Q: What does LDA on r2SCAN+rVV10 geometries give for an unsupported 6-cation-layer (011) slab cleaved from ferroelectric o-ZrO₂ (Pca21) (polar axis c, with 1 × (F⁻ added on the positive face and O replaced by F on the negative face) per 38 Å² cell) (remark: not checked against measurements; rough, as the bare film leaves this phase)?
A: The total-energy change from the pristine slab per charge pair introduced at the surfaces, with HF as reactant and H₂O as product (negative = exothermic) is -1.633 eV.

Q: What does r2SCAN+rVV10 give for an unsupported 8-cation-layer (011) slab cleaved from ferroelectric o-Hf₀.₅Zr₀.₅O₂ (Pca21) (polar axis c, Hf and Zr in alternate planes, with 2 × (OH⁻ added on the positive face and H⁺ added on the negative face) per 37 Å² cell) (remark: not checked against measurements; includes the effect of the field from its faces' net charge; rough, as the bare film leaves this phase)?
A: The reaction energy relative to the bare film per pair of charges added to the surfaces, with uptake of H₂O (negative if favorable) is -1.133 eV.

Q: What does LDA on r2SCAN+rVV10 geometries give for a free-standing HfO₂ slab (parent phase: cubic Fm-3m, orientation: (111), cation layers: 5) (with 2 H2O taken up on each face per 44 Å² cell) (remark: the same calculation in r2SCAN+rVV10 missed its lab check; the film left that phase as it relaxed, and what it became depends on the search; the bare film was held to its symmetry)?
A: The mean H₂O uptake energy per molecule, relative to the adsorbate-free film (negative if downhill) is -1.661 eV.